B2GP-PLYP-D3(BJ)//ωB97X-D3(BJ) run on gas-phase dissociative electron attachment e⁻ + Pt(OH)(dmap) → Pt(OH)⁻ + dmap, dmap: 1-dimethylamino-2-propoxo (remark: not checked against measurements) finished: thermochemical threshold at 0 K = 2.48 eV
LDA on r2SCAN+rVV10 geometries run on shorted FeCAP made of (111)-oriented Pca21 Hf₀.₅Zr₀.₅O₂ and Ru(0001) electrodes, 6 cation planes thick, ordered alloy, hcp Ru strained to fit the film, abrupt single-domain model, polarization counted from cubic fluorite, with Ge in place of all the outermost cations at its top interface (remark: not checked against measurements) finished: difference in average electron barrier height of the two interfaces (polarization up minus down) = -0.17 eV, energy of the up-polarized state relative to the down-polarized state = -0.47 J/m2
LAK on r2SCAN geometries run on a-In-Ga-O (cation ratio In:Ga = 1:1), Ga atom (neighbours O at 1.82, 1.83, 1.86 and 1.87 Å; nearest metal Ga at 3.16 Å; 3.92 Å from the defect) at an O vacancy holding one H (charge 0; as H on metal; the missing O was bonded to 3 In and 1 Ga; nearest metals Ga at 1.7 Å, In at 2.2 Å, In at 2.7 Å, In at 2.8 Å and Ga at 3.5 Å) (remark: a learned potential made the glass; this form is never the stable one in HSE06) finished: s-orbital spin population in the atom's PAW sphere = 0.005 electrons, spin-up minus spin-down p occupancy of the atom's PAW sphere = 0.006 electrons, nd↑ − nd↓ in the atom's PAW sphere = 0.001 electrons
DFT (r2SCAN) run on β-Ga2O3 in C2/m, C on O's site next to a vacancy of O, on the O site with 3 Ga neighbours at a mean 1.91 Å and the O site with 4 Ga neighbours at a mean 2.01 Å, net spin 1 μB at charge -1 and 0 μB at charge -2, in a metastable form at charge -2 (remark: one charge is never the lowest (negative U)) finished: offset ΔQ of the potential energy curve minima for charge states -1 and -2 = 2.98 amu^½ Å, ΔR_max between charge states -1 and -2 = 0.29 Å
PBEsol ΔSCF on HSE06 geometries run on HfO₂ on SiO₂/Si(110), O atom (bonded to 1 H at 0.97 Å and 3 Hf at 2.19 to 2.37 Å; bonded to the added H; 1.1 Å into the amorphous HfO2 from the SiO2/HfO2 interface nearest the channel's lower face) at interstitial H (charge +1; 1.2 Å into the amorphous HfO2 from the SiO2/HfO2 interface nearest the channel's lower face) in a stack (remark: atoms' shifts narrowly missed their lab check; one small model of the interface; a final state kept from drawing electrons into an empty level) finished: O 1s core-level shift (CLS) referenced to the same atom in the defect-free cell = 2.40 eV, initial-state contribution to the O 1s core-level shift relative to the same atom without the defect = 1.62 eV, contribution of final-state screening to the oxygen 1s XPS shift compared with the same atom without the defect = 0.78 eV
rev-vdW-DF2//r2SCAN+rVV10 run on α-cristobalite SiO2(101) with 4.9 single silanols per nm², reaction O-AlCl2* + N2H4 → O-AlCl(NHNH2)* + HCl (co-reactant's ligand exchange; following O-H* + AlCl3 → O-AlCl2* + HCl; the grafted Al is bonded to one O and one OH of the surface), 1.63 nm² cell (remark: not checked against measurements) finished: E_rxn (non-interacting reactants to non-interacting products) = 0.55 eV, E_rxn at the preferred site among those considered (non-interacting reactants to non-interacting products) = 0.47 eV
PBE0-D3(BJ) on r2SCAN+rVV10 geometries run on glassy GeSe₂, reaction Ge-Se + H2O → Ge-OH + H-Se of one molecule with one Ge-Se bond, single typical site: bond length 2.36 Å, Ge under attack with 4 Se neighbors, departing Se with 2 Ge neighbors and a bond angle of 95° (remark: a learned potential made the glass; a higher saddle may lie on the way) finished: calculated Eg(Γ) at the transition state = 2.21 eV
hybrid DFT (HSE06) run on Si₂CN₄ in No. 41, Se on the N site (Se_N), Wyckoff 8b site, 1-fold coordinated by C, mean neighbour distance 1.21 Å (remark: the host's gap may be too narrow; this method missed its lab check) finished: (+/0) charge transition level above the VBM = 2.57 eV, (+/0) charge transition level below the CBM = 3.21 eV, (0/-) charge transition level above the VBM = 3.63 eV, (0/-) charge transition level below the CBM = 2.16 eV
r2SCAN+rVV10 run on Ba-doped antipolar orthorhombic Pbca Hf₀.₅Zr₀.₅O₂ with 6.25% Ba on the cation sites and 3.12% charge-compensating O vacancies on the O sites, coherent with the (001) plane of the polar phase at -2% biaxial strain, in its own most stable orientation, one SQS supercell (Hf₁₅Zr₁₅Ba₂O₆₂) finished: effective CN of Ba = 7.1, mean Ba bond length = 2.639 Å, effective CN of Hf = 6.6, mean Hf bond length = 2.125 Å, effective CN of Zr = 6.5, mean Zr bond length = 2.142 Å
RPBE run on lone Os ad-atom on Fe(100) finished: shortest interatomic distance to Fe at the equilibrium adsorption site (lowest in energy) = 2.43 Å, adatom height at the lowest-energy site, relative to the outermost atom of the clean surface = 1.42 Å, QTAIM (Bader) charge at the minimum-energy site = -0.73 e, abs(μ_spin) on the adatom (Hirshfeld, lowest site) = 1.25 μ_B
DD-r2SCAN run on wurtzite GaN in P63mc, B on Ga's site next to Li on Ga's site, net spin 0 μB at charge 0 and 1 μB at charge -1 (remark: the same atoms are lower as another defect) finished: offset ΔQ of the potential energy curve minima for charge states 0 and -1 = 4.75 amu^½ Å, ΔR_max between charge states 0 and -1 = 0.64 Å
transition-state theory on r2SCAN+rVV10 run on 2×1-reconstructed Si(100) surface with each dimer atom capped by a single hydrogen atom, reaction Si-H* + BEt3 → Si-BEt2* + C2H6 (ligand exchange on a hydrogen-ended surface), slab area 1.18 nm² per cell (remark: not checked against measurements) finished: log10 of the first-order rate constant in s⁻¹ for barrier crossing from the adsorbed state at 100 °C = -0.5, log10 of the first-order rate constant in s⁻¹ for barrier crossing from the adsorbed state at 200 °C = 2.2, log10 of the first-order rate constant in s⁻¹ for barrier crossing from the adsorbed state at 300 °C = 4.0, log10 of the first-order rate constant in s⁻¹ for barrier crossing from the adsorbed state at 400 °C = 5.2